First-principles data

compound; system; functional; remark; size of the quadrupole coupling C_Q of ¹¹⁵In (mean over 11 sites where that is In) [MHz]; size of the quadrupole coupling C_Q of ¹¹⁵In (lowest of 11 sites where that is In) [MHz]; size of the quadrupole coupling C_Q of ¹¹⁵In (highest of 11 sites where that is In) [MHz]; scatter (1σ) of the size of the quadrupole coupling C_Q of ¹¹⁵In (over 11 sites where that is In) [MHz]; size of the quadrupole coupling C_Q of ¹¹⁵In (mean over the 7 sites where it's bonded to 5 O) [MHz]; size of the quadrupole coupling C_Q of ¹¹⁵In (mean over the 4 sites where it's bonded to 6 O) [MHz]
amorphous InGaZnO4 of low density (5.53 g/cm³); metal atom (of those within 4 Å) whose 1s level changes most at interstitial H (charge +1); HSE06 on r2SCAN geometries; "such values missed their lab check, which had only other elements; a learned potential made the glass; some sites include a lasting rearrangement of the glass"; 268; 173; 346; 49; 288; 232